Simulation summary

ScPt2Sn (Fm-3m), r2SCAN structure
functional: PBEsol + Boltzmann transport with a constant relaxation time
remark: the same calculation in r2SCAN missed its lab check on Hall coefficients for a constant mean free path; the lattice has imaginary phonons at 295 K in one or more functionals
ordinary R_H (295 K, B → 0): 0.982 ×10⁻¹⁰ m³/C

a polycrystalline hcp Ru interconnect line with no liner, trench twice as deep as wide, 295 K, diffuse walls, grains as long as the conductor is wide
functional: r2SCAN + a Boltzmann-Landauer line model
remark: not checked against measurements; some of the line model's inputs missed their lab checks; the functionals differ widely on the bulk resistivity; the grain boundaries' resistance may not be converged
line resistance per unit length at 8 nm trench width: 1560 Ω/μm
line resistance per unit length at 10 nm trench width: 863 Ω/μm
line resistance per unit length at 15 nm trench width: 303 Ω/μm
line resistance per unit length at 20 nm trench width: 148 Ω/μm
line resistance per unit length at 50 nm trench width: 17.1 Ω/μm

CH3I/α-cristobalite SiO2(101), single-silanol density 4.9 nm⁻², not dissociated, surface concentration 0.61E14 cm-2
functional: r2SCAN+rVV10
distortion energy of the surface on adsorption: 0.04 eV
adsorbate contribution to the deformation energy: 0.00 eV
ΔE_int of the deformed adsorbate and slab: -0.48 eV
nonlocal dispersion contribution to the adsorption energy: -0.19 eV
ZPE change on adsorption: 0.02 eV
highest adsorbate harmonic frequency: 3201 cm⁻¹

a shorted capacitor of polar (Pca21) Hf0.5Zr0.5O2 (001) between Ti-ended TiN(111) electrodes, 8 cation planes thick, ordered alloy, rock-salt TiN strained to fit the film, abrupt single-domain model, polarization counted from cubic fluorite, with Ti in place of all the outermost cations at its top interface, polarized toward the top interface
functional: spin-polarized r2SCAN+rVV10 on geometries relaxed without spin
remark: the same calculation in HSE06 missed its lab check; sensitive to spin; the film became distorted at an interface
electron Schottky barrier height with polarization pointing away from the interface: 0.86 eV
n-type Schottky barrier with polarisation pointing towards the interface: 0.65 eV
p-type Schottky barrier with polarisation pointing away from the interface: 3.75 eV
E_F − E_V at the interface that the polarisation points towards: 3.96 eV

CH2OH on the mixed aluminum/scandium-terminated Al3Sc (111) surface
functional: RPBE//rev-vdW-DF2
remark: the same calculation in rev-vdW-DF2 missed its lab check
E_f [CH4(g)/H2O(g)/H2(g) reference]: 1.56 eV

the reaction AlCl2I* → AlCl2* + I* on Al-terminated γ-TiAl(110)
functional: rev-vdW-DF2
remark: this method puts whole depositions too far uphill
reaction energy for separately adsorbed reactants and products: 0.04 eV

a-InGaZnO4 at a low density of 5.53 g/cm³, In atom (bonded to 5 O; 3.46 Å from the defect) at interstitial H (charge -1; as H on metal; nearest metals In at 1.8 Å, In at 2.1 Å, Zn at 2.9 Å, In at 3.4 Å and In at 3.5 Å)
functional: HSE06 on r2SCAN geometries
remark: such values missed their lab check, which had only other elements; a learned potential made the glass; usually not the lowest form at this charge
quadrupole coupling constant C_Q of ¹¹⁵In: -139 MHz

titanium nitride (Fm-3m), Co_i diffusion
functional: r²SCAN
Bader charge on Co in the most stable configuration: 0.32 e
m_Co, lowest-energy state: 0.0 μ_B
relaxation volume Ω_rel of the lowest-energy state: 15.3 Å3
minimum Co-N distance in the ground state: 1.92 Å
minimum Co-Ti distance in the ground state: 2.14 Å